Calculations on gaseous GeFI3 (name: fluorotriiodogermane) with G0W0@ωB97X-D3(BJ)//ωB97X-D3(BJ) (remark: not checked against measurements) yield a binding energy of occupied level 9 (counted from the highest, with levels of like energy grouped) of 21.7 eV, a binding energy of occupied level 10 (counted from the highest, with levels of like energy grouped) of 22.8 eV and a binding energy of occupied level 11 (counted from the highest, with levels of like energy grouped) of 36.2 eV.